When the F-43m phase of GaP with C-for-P substitution at 6.25% of the P positions (doping level 1.5×10²¹ cm⁻³) (periodic array of neutral dopants, at the undoped r2SCAN lattice, no spin-orbit coupling) is calculated with HSE06 on r2SCAN geometries (remark: not checked against measurements), the dopant scattering potential for holes (rms matrix element times cell volume, between states 0.81 Å⁻¹ apart and 0.29 eV from the band edge) is 13 eV Å³. When the Σ13 (320)[001] symmetric tilt grain boundary in fcc Cu (pulled along its normal at 0 K with the lateral lattice held, 50-site bicrystal 3.6 Å across at its narrowest with boundaries 13 Å apart, 450 eV cutoff, strain counted from the clean bicrystal's length, tension positive) is calculated with PBEsol (remark: not fully relaxed), the normal stress (at 18.75% strain) is 13.6 GPa, the normal stress (at 19.5% strain) is 14.1 GPa and the normal stress (at 21% strain) is 14.0 GPa. We ran BEEF-vdW on rev-vdW-DF2 geometries on an ordered monolayer of the thiol C4H10S (R-SH → RS* + ½ H2, R = butyl) on bare Re(0001) (4.36 molecules per nm², 2 per cell) (remark: this kind of calculation missed its lab check; such changes were mostly too negative) and found that its change in work function on coating is -1.62 eV. We ran r²SCAN on a nitrogen-on-oxygen substitution (NO) in rutile germanium(IV) oxide (net spin 0 μB at charge +5 and 1 μB at charge +4, in a metastable form at charge +5) (remark: it has rearranged away from the named sites; the same atoms are lower as another defect; an unsure charge correction; one charge would lose its carrier to a band; such energies were too low in their lab check) and found that its vertical emission energy if radiative (electron capture at charge +5) is 1.81 eV and its vertical photoionization energy (hole release from charge +5) is 0.69 eV. When CHCHCHCHCO_ads on platinum (111) is calculated with rev-vdW-DF2 (remark: this method missed its lab check), the formation energy (against CH4(g), H2O(g) and H2(g)) is 5.01 eV. When F on N's site next to Li on Ga's site in wurtzite GaN (space group P63mc) (charge 0) is calculated with r²SCAN, the Bader charge of N (mean over 3 atoms 2.5 Å from the defect's centre) is -1.66 e, the Bader charge of Ga (one atom 2.6 Å from the defect's centre) is 1.63 e, the Bader charge of Ga (mean over 2 atoms 2.7 Å from the defect's centre) is 1.63 e, the Bader charge of Ga (mean over 2 atoms 3.8 Å from the defect's centre) is 1.61 e, the Bader charge of N (mean over 2 atoms 3.8 Å from the defect's centre) is -1.61 e and the Bader charge of Ga (mean over 2 atoms 4.0 Å from the defect's centre) is 1.61 e. We ran r2SCAN on HSE06 geometries on Al on Zr's site next to Ga on Zr's site in monoclinic ZrO2 (space group P21/c) (charge -1, spin 1/2, about C1 symmetry, nucleus: Zr with 7 O at 2.05 to 2.28 Å, 3.44 Å from the atom with the most spin) (remark: this charge is never the stable one) and found that its quadrupole coupling eQVzz/h of ⁹¹Zr is -25.6 MHz and its net spin on the atom (in its Voronoi cell) is -0.001 electrons. When surface-bound Si₂H₆ on (210)-oriented HfSi (silicon termination, axial lengths b < c < a) is calculated with optB88-vdW//rev-vdW-DF2 (remark: the same calculation in rev-vdW-DF2 missed its lab check on binding energies; an adsorbate has partly split), the harmonic free energy of adsorption at 10 Pa (200 °C) is -0.57 eV, the harmonic free energy of adsorption at 10 Pa (300 °C) is -0.30 eV and the harmonic free energy of adsorption at 10 Pa (400 °C) is -0.03 eV. When a barium–sulfur defect pair (BaHf–SO) in monoclinic hafnium(IV) oxide (space group P2₁/c) (charge -1, spin 1/2, on the O site with 3 Hf at a mean 2.08 Å, about C1 symmetry, nucleus: O with 4 Hf at 2.14 to 2.29 Å, 2.89 Å from the atom with the most spin) is calculated with HSE06 (remark: this charge is never the stable one), the isotropic ¹⁷O hyperfine coupling a is -5.90 MHz, the axial ¹⁷O hyperfine coupling b (A∥ = a + 2b) is -2.03 MHz, the quadrupole coupling eQVzz/h of ¹⁷O is -1.11 MHz, the field-gradient asymmetry η is 0.39, the net spin on the atom (in its Voronoi cell) is 0.012 electrons and the net s spin on the atom (in its PAW sphere) is 0.001 electrons. When an O atom (bonded to 2 In and 1 Ga; 3.51 Å from the defect) at interstitial H (charge -1; as H on metal; nearest metals In at 1.8 Å, In at 2.2 Å, In at 2.5 Å, Ga at 3.0 Å and Ga at 3.2 Å) in amorphous In-Ga mixed oxide with a molar In-to-Ga ratio of 1:1 is calculated with r²SCAN (remark: not checked against measurements; a learned potential made the glass; usually not the lowest form at this charge; without the cell's charged background, about 0.2 eV higher per unit of positive charge; with the core hole its sign may differ), the initial-state O 1s binding-energy shift (relative to its element's mean in the defect-free film) is -0.45 eV and the initial-state O 1s binding-energy shift (relative to the same atom without the defect) is -0.04 eV. When an O atom (bonded to 3 In and 1 Zn; 3.73 Å from the defect) at interstitial H (charge -1; as a hydroxyl; nearest metals In at 2.3 Å, Zn at 2.5 Å, In at 2.5 Å, In at 2.7 Å and Zn at 3.0 Å) in amorphous 5:1:3 indium-gallium-zinc oxide is calculated with r²SCAN (remark: not checked against measurements; a learned potential made the glass; metals trap two of the electrons, and in HSE06 such forms are almost never as stable as charge +1; includes a lasting rearrangement of the glass; without the cell's charged background, about 0.2 eV higher per unit of positive charge; with the core hole its sign may differ), the initial-state O 1s binding-energy shift (relative to its element's mean in the defect-free film) is -0.05 eV and the initial-state O 1s binding-energy shift (relative to the same atom without the defect) is -0.07 eV. When a surface Ti atom (bonded to 5 O, and to N of the adsorbate; 1.6 Å below the adsorbate-free surface's top heavy atom) beside intact adsorbed aniline on hydroxylated anatase TiO₂(001) at a terminal OH coverage of 4.7 nm⁻² (coverage 0.78 per nm²) is calculated with HSE06 ΔSCF on r2SCAN+rVV10 geometries (remark: the real surface's full reconstruction is left out; its calibration, in a metal, may not carry over; less sure, as electrons probably drifted into a level that the hole pulls down; less sure for a transition metal in a compound), the core-level Ti 2p3/2 binding energy (from the vacuum level of the adsorbate-free surface, calibrated to one measured line) is 463.53 eV. We ran r2SCAN+rVV10 on rev-vdW-DF2 geometries on an ordered monolayer of the alcohol C10H5F17O (R-OH → RO* + ½ H2, R = 1H,1H,2H,2H-perfluorodecyl) on clean Mo(110) single-crystal surface (2.38 molecules per nm², 1 per cell) (remark: this kind of calculation missed its lab check; such changes were mostly too negative) and found that its change in work function on coating is -0.73 eV. When the reactant adduct in the vapor-phase protolysis step AlCl₃ + CH₃CH₂OH → Al(CH₃CH₂O)Cl₂ + HCl (singlet) is calculated with ωB97X-D3(BJ), the Al-Cl distance (bond that the reaction breaks) is 2.11 Å, the Al-Cl Mayer bond order (bond that the reaction breaks) is 1.13, the H-O distance (bond that the reaction breaks) is 0.97 Å, the H-O Mayer bond order (bond that the reaction breaks) is 0.92, the Al-O distance (bond that the reaction forms) is 1.91 Å and the Al-O Mayer bond order (bond that the reaction forms) is 0.59. When a single Hf_Al defect 2.9 Å beneath the Al-terminated NiAl(100) surface is calculated with RPBE on rescaled rev-vdW-DF2 geometries (remark: the same calculation in rev-vdW-DF2 missed its lab check on pure metals), the segregation energy (from the like site 5.7 Å deep, negative if this site is favored) is -0.23 eV. When the aqueous cleavage of the Si-O bond of Si(OH)3-OSi(OH)3 (a cluster model of SiO2) by HF (1 further explicit water, etchant at 1 mol/L, associative path) is calculated with DLPNO-CCSD(T)/CBS//B3LYP-D4 plus ωB97M-V/SMD solvation (remark: this method missed its lab check; the change with temperature is unreliable), the log10 of the Eyring rate per bond in s⁻¹ (80 °C, 1 mol/L of etchant) is -0.1.